r²SCAN, from the Fermi surface predicts that zirconium tantalum nitride (Zr₃Ta₃N) [Fd3̄m, No. 227] has a mean plasma frequency of 2.14 eV. r²SCAN, from the Fermi surface gives Ni3Sn-type MoRh₃ a mean plasma frequency of 4.80 eV. r²SCAN, from the Fermi surface predicts that the Sr-Ca-Rh compound SrCa₂Rh [Cmcm, No. 63] has a mean plasma frequency of 2.99 eV. r²SCAN, from the Fermi surface gives tungsten silicide (WSi) [Cmcm, No. 63] a mean plasma frequency of 3.91 eV. r²SCAN, from the Fermi surface gives B2 ScRu [Pm-3m] a mean plasma frequency of 7.64 eV. r²SCAN, from the Fermi surface predicts that Pd2AsTe [P21/c] has a mean plasma frequency of 3.25 eV. r²SCAN, from the Fermi surface gives Sc2PdGe [P21/m] a mean plasma frequency of 1.77 eV. r²SCAN, from the Fermi surface predicts that Sc₃AsSe₂ [Immm, No. 71] has a mean plasma frequency of 4.57 eV.